{"formula": "monoclinic YPd₈Zn₂", "sg": "C2/m, no. 12", "xc": "DFT-r2SCAN", "ε″ (interband, 3 eV)": 12, "ε″ (interband, 5 eV)": 5.9}
{"formula": "CaBi2TeO8", "sg": "Cmmm", "xc": "DFT-r2SCAN", "ε″ (interband, 0.5 eV)": 8.2, "ε″ (interband, 0.75 eV)": 12, "ε″ (interband, 1 eV)": 3.7, "ε″ (interband, 1.25 eV)": 0.65, "ε″ (interband, 1.5 eV)": 0.16, "ε″ (interband, 2 eV)": 1.4}
{"formula": "orthorhombic YInSn", "sg": "Cmcm, no. 63", "xc": "DFT-r2SCAN", "ε″ (interband, 3 eV)": 14, "ε″ (interband, 5 eV)": 6.7}
{"formula": "tetragonal MgZrRh₂", "sg": "P4/mmm, no. 123", "xc": "DFT-r2SCAN", "ε″ (interband, 0.5 eV)": 16, "ε″ (interband, 0.75 eV)": 37, "ε″ (interband, 1 eV)": 57, "ε″ (interband, 1.25 eV)": 47, "ε″ (interband, 1.5 eV)": 30, "ε″ (interband, 2 eV)": 20}
{"formula": "tetragonal La₂Ag₄InAl₃", "sg": "P4̄m2, no. 115", "xc": "DFT-r2SCAN", "ε″ (interband, 3 eV)": 8.0, "ε″ (interband, 5 eV)": 7.5}
{"formula": "tetragonal MgTiNb", "sg": "P4/nmm, no. 129", "xc": "DFT-r2SCAN", "ε″ (interband, 3 eV)": 18, "ε″ (interband, 5 eV)": 9.3}
{"formula": "orthorhombic La₅RhSn₂", "sg": "Pbam, no. 55", "xc": "DFT-r2SCAN", "ε″ (interband, 3 eV)": 12, "ε″ (interband, 5 eV)": 9.0}
{"formula": "Mg3Ir2PdIn3", "sg": "P-62m", "xc": "DFT-r2SCAN", "ε″ (interband, 3 eV)": 12, "ε″ (interband, 5 eV)": 6.2}
{"formula": "tetragonal Ba₂Pd₄InBi₃", "sg": "P4̄m2, no. 115", "xc": "r2SCAN+rVV10", "ε″ (interband, 0.5 eV)": 71, "ε″ (interband, 0.75 eV)": 40, "ε″ (interband, 1 eV)": 21, "ε″ (interband, 1.25 eV)": 22, "ε″ (interband, 1.5 eV)": 18, "ε″ (interband, 2 eV)": 8.1}
{"formula": "tetragonal FeCoPt₂", "sg": "P4/mmm, no. 123", "xc": "DFT-r2SCAN", "ε″ (interband, 0.5 eV)": 9.2, "ε″ (interband, 0.75 eV)": 15, "ε″ (interband, 1 eV)": 17, "ε″ (interband, 1.25 eV)": 30, "ε″ (interband, 1.5 eV)": 33, "ε″ (interband, 2 eV)": 31}
{"formula": "rhombohedral Zn₃InSb₃", "sg": "R3̄, no. 148", "xc": "r2SCAN+rVV10", "ε″ (interband, 0.5 eV)": 53, "ε″ (interband, 0.75 eV)": 32, "ε″ (interband, 1 eV)": 27, "ε″ (interband, 1.25 eV)": 18, "ε″ (interband, 1.5 eV)": 17, "ε″ (interband, 2 eV)": 17}
{"formula": "tetragonal CaGa₈", "sg": "I4/mmm, no. 139", "xc": "DFT-r2SCAN", "ε″ (interband, 3 eV)": 11, "ε″ (interband, 5 eV)": 2.1}
{"formula": "orthorhombic Y₅ScRh₆", "sg": "Cmmm, no. 65", "xc": "DFT-r2SCAN", "ε″ (interband, 0.5 eV)": 78, "ε″ (interband, 0.75 eV)": 42, "ε″ (interband, 1 eV)": 33, "ε″ (interband, 1.25 eV)": 19, "ε″ (interband, 1.5 eV)": 14, "ε″ (interband, 2 eV)": 8.7}
{"formula": "MgRu2Sb", "sg": "Fm-3m", "xc": "DFT-r2SCAN", "ε″ (interband, 0.5 eV)": 10, "ε″ (interband, 0.75 eV)": 3.0, "ε″ (interband, 1 eV)": 1.5, "ε″ (interband, 1.25 eV)": 1.9, "ε″ (interband, 1.5 eV)": 4.1, "ε″ (interband, 2 eV)": 13}
{"formula": "orthorhombic La₂Pt₃P", "sg": "Fmmm, no. 69", "xc": "DFT-r2SCAN", "ε″ (interband, 3 eV)": 13, "ε″ (interband, 5 eV)": 8.6}
{"formula": "tetragonal Y₂InAl₂", "sg": "P4/mbm, no. 127", "xc": "DFT-r2SCAN", "ε″ (interband, 0.5 eV)": 31, "ε″ (interband, 0.75 eV)": 34, "ε″ (interband, 1 eV)": 37, "ε″ (interband, 1.25 eV)": 33, "ε″ (interband, 1.5 eV)": 23, "ε″ (interband, 2 eV)": 22}
{"formula": "orthorhombic BaNi₂P₄", "sg": "Fddd, no. 70", "xc": "DFT-r2SCAN", "ε″ (interband, 0.5 eV)": 40, "ε″ (interband, 0.75 eV)": 25, "ε″ (interband, 1 eV)": 20, "ε″ (interband, 1.25 eV)": 15, "ε″ (interband, 1.5 eV)": 12, "ε″ (interband, 2 eV)": 13}
{"formula": "Tb2Cu2In", "sg": "P4/mbm", "xc": "DFT-r2SCAN", "ε″ (interband, 0.5 eV)": 58, "ε″ (interband, 0.75 eV)": 33, "ε″ (interband, 1 eV)": 38, "ε″ (interband, 1.25 eV)": 27, "ε″ (interband, 1.5 eV)": 19, "ε″ (interband, 2 eV)": 15}
{"formula": "tetragonal ordered Hf₀.₅Ti₀.₅Pd", "sg": "P4/mmm, no. 123", "xc": "DFT-r2SCAN", "ε″ (interband, 3 eV)": 8.8, "ε″ (interband, 5 eV)": 12}
{"formula": "rhombohedral Y₂InS", "sg": "R3m, no. 160", "xc": "r2SCAN+rVV10", "ε″ (interband, 3 eV)": 8.1, "ε″ (interband, 5 eV)": 7.1}
{"formula": "Zr2VAg", "sg": "P4/mmm", "xc": "DFT-r2SCAN", "ε″ (interband, 0.5 eV)": 72, "ε″ (interband, 0.75 eV)": 46, "ε″ (interband, 1 eV)": 31, "ε″ (interband, 1.25 eV)": 25, "ε″ (interband, 1.5 eV)": 23, "ε″ (interband, 2 eV)": 20}
{"formula": "orthorhombic VCoNiPt", "sg": "Pmmm, no. 47", "xc": "DFT-r2SCAN", "ε″ (interband, 0.5 eV)": 54, "ε″ (interband, 0.75 eV)": 39, "ε″ (interband, 1 eV)": 33, "ε″ (interband, 1.25 eV)": 39, "ε″ (interband, 1.5 eV)": 45, "ε″ (interband, 2 eV)": 53}
{"formula": "orthorhombic CaCuSn₂", "sg": "Cmcm, no. 63", "xc": "DFT-r2SCAN", "ε″ (interband, 0.5 eV)": 34, "ε″ (interband, 0.75 eV)": 36, "ε″ (interband, 1 eV)": 36, "ε″ (interband, 1.25 eV)": 28, "ε″ (interband, 1.5 eV)": 23, "ε″ (interband, 2 eV)": 19}
{"formula": "monoclinic Cu₆Ga₂Al", "sg": "C2/m, no. 12", "xc": "DFT-r2SCAN", "ε″ (interband, 0.5 eV)": 69, "ε″ (interband, 0.75 eV)": 35, "ε″ (interband, 1 eV)": 22, "ε″ (interband, 1.25 eV)": 15, "ε″ (interband, 1.5 eV)": 15, "ε″ (interband, 2 eV)": 16}